Within PBEsol on HSE06 geometries, Sn_P in gallium phosphide (charge 0, spin 1/2, about C1 symmetry, nucleus: P with 4 Ga at 2.33 to 2.37 Å, 3.97 Å from the atom with the most spin) is found to have a net spin on the atom (in its Voronoi cell) of 0.031 electrons.